DFT results

DFT-r2SCAN gives a freestanding 0.76 nm (111) film of cubic CoSi in P2_13 (top surface Co-terminated (cut 0.71 Å above the next Si layer), bottom surface different, 12 atomic layers, ordered N coverage of 3 nm⁻² on the top surface only) (remark: not checked against measurements; magnetic here, unlike the bulk, perhaps spuriously) a surface binding energy per adsorbed N atom with respect to ½ N2 (negative if favourable, not ZPE-corrected) of -0.54 eV.